Computed values

Calculations on a Ga atom (bonded to 6 O; 3.53 Å from the defect) at an O vacancy holding one H (charge +1; as H on metal; the missing O was bonded to 3 Ga; nearest metals Ga at 1.6 Å, Ga at 2.8 Å, Ga at 3.0 Å, Ga at 3.1 Å and Ga at 3.3 Å) in amorphous Ga₂O₃ with r2SCAN (remark: not checked against measurements; a learned potential made the glass; without the cell's charged background, about 0.2 eV higher per unit of positive charge; with the core hole its sign may differ) yield an initial-state Ga 1s binding-energy shift (relative to its element's mean in the defect-free film) of -0.03 eV and an initial-state Ga 1s binding-energy shift (relative to the same atom without the defect) of -0.13 eV. Calculations on a Ga atom (bonded to 4 O; 3.66 Å from the defect) at an O vacancy (charge 0; the missing O was bonded to 3 Ga; nearest metals Ga at 1.5 Å, Ga at 1.6 Å, Ga at 2.8 Å, Ga at 3.1 Å and Ga at 3.7 Å) in amorphous Ga-Zn oxide (Ga:Zn = 5:1) with r2SCAN (remark: not checked against measurements; a learned potential made the glass; with the core hole its sign may differ) yield an initial-state Ga 1s binding-energy shift (relative to its element's mean in the defect-free film) of -0.21 eV and an initial-state Ga 1s binding-energy shift (relative to the same atom without the defect) of -0.03 eV.